Simulation summary

At the PBEsol level, rhombohedral NiFe in R-3m, No. 166 (+1.5% biaxial strain parallel to (0001)) shows a lattice strain Δd/d_0 of the (0001) planes of -0.757 %.
At the PBE level, hexagonal Ti12BCSi4 in P-62m, No. 189 (-0.8% biaxial strain parallel to (0001)) shows a lattice strain Δd/d_0 of the (0001) planes of 0.605 %.
At the r²SCAN level, In4P2NSb in R3m (-0.5% biaxial strain in the (0001) plane) shows a lattice strain Δd/d_0 of the (0001) planes of 0.315 %.
According to PBEsol, hexagonal TiMn2 in P63/mmc, No. 194 (+1% biaxial strain parallel to (0001)) has a lattice strain Δd/d_0 of the (0001) planes of -0.950 %.
At the PBE level, BaGeF6 in R-3m (+2.4% biaxial strain in the (0001) plane) shows a lattice strain Δd/d_0 of the (0001) planes of -1.180 %.
According to PBE, hexagonal ordered Si0.5Sn0.5 in P63mc, No. 186 (+1% biaxial strain parallel to (0001)) (remark: doubtful) has a lattice strain Δd/d_0 of the (0001) planes of -0.415 %.
At the PBE+D3(BJ) level, HfPd2Te4Se2 in P3m1 (+1.6% biaxial strain in the (0001) plane) shows a lattice strain Δd/d_0 of the (0001) planes of -1.584 %.
At the PBE+D3(BJ) level, trigonal ordered Hf0.8Zr0.2Se2 in P-3m1, No. 164 (+2.4% biaxial strain parallel to (0001)) shows a lattice strain Δd/d_0 of the (0001) planes of -0.990 %.
According to PBE, La3AgSiS7 in P63 (-1% biaxial strain in the (0001) plane) has a lattice strain Δd/d_0 of the (0001) planes of 0.861 %.
At the PBE+D3(BJ) level, trigonal WMoS3Se in P3m1, No. 156 (-0.75% biaxial strain parallel to (0001)) shows a lattice strain Δd/d_0 of the (0001) planes of 0.268 %.
At the rev-vdW-DF2 level, W3MoSSe7 in P3m1 (-1% biaxial strain in the (0001) plane) shows a lattice strain Δd/d_0 of the (0001) planes of 0.461 %.
According to PBE+D3(BJ), trigonal Nb2SSe2Te in P3m1, No. 156 (+1% biaxial strain parallel to (0001)) has a lattice strain Δd/d_0 of the (0001) planes of -0.459 %.
At the r2SCAN+D3(BJ) level, trigonal WNb3Se7Te in P3m1, No. 156 (-1.5% biaxial strain parallel to (0001)) shows a lattice strain Δd/d_0 of the (0001) planes of 0.540 %.
According to r²SCAN, HgPbO3 in R32 (+2% biaxial strain in the (0001) plane) has a lattice strain Δd/d_0 of the (0001) planes of -2.284 %.
At the PBE+D3(BJ) level, In2SbI in P63mc (+1% biaxial strain in the (0001) plane) shows a lattice strain Δd/d_0 of the (0001) planes of -0.715 %.
At the PBEsol level, hexagonal TiPdGe in P-62m, No. 189 (-2% biaxial strain parallel to (0001)) shows a lattice strain Δd/d_0 of the (0001) planes of 2.561 %.
At the r²SCAN level, Ta3Nb5N8 in P3m1 (-3% biaxial strain in the (0001) plane) shows a lattice strain Δd/d_0 of the (0001) planes of 1.137 %.
According to PBE+D3(BJ), trigonal HfZrTiTe6 in P3m1, No. 156 (-0.75% biaxial strain parallel to (0001)) has a lattice strain Δd/d_0 of the (0001) planes of 0.423 %.
At the PBE level, rhombohedral LaBiAl2O6 in R32, No. 155 (-1.5% biaxial strain parallel to (0001)) shows a lattice strain Δd/d_0 of the (0001) planes of 0.747 %.
At the PBEsol level, rhombohedral Mg2GeSiO6 in R3, No. 146 (-2% biaxial strain parallel to (0001)) shows a lattice strain Δd/d_0 of the (0001) planes of 1.052 %.
At the rev-vdW-DF2 level, rhombohedral Ge2BiSb3Te8 in R3m, No. 160 (+1.5% biaxial strain parallel to (0001)) shows a lattice strain Δd/d_0 of the (0001) planes of -1.631 %.
At the r²SCAN level, hexagonal LaHg2 in P6/mmm, No. 191 (-2% biaxial strain parallel to (0001)) shows a lattice strain Δd/d_0 of the (0001) planes of 3.177 %.
According to PBE, Eu2SeTe in R-3m (+1.6% biaxial strain in the (0001) plane) has a lattice strain Δd/d_0 of the (0001) planes of -1.320 %.
At the PBEsol level, rhombohedral BiAlO3 (+2% biaxial strain parallel to (0001)) shows a lattice strain Δd/d_0 of the (0001) planes of -0.849 %.